Simulation summary

A neutral v_S center (site 1 of 7) in W3VS7Se (Pm, #6) (24-atom cell, from the pure elements) was studied in HSE06+D3(BJ) (remark: doubtful: it includes the strain energy of another functional's geometry), where its defect formation energy equals 3.57 eV.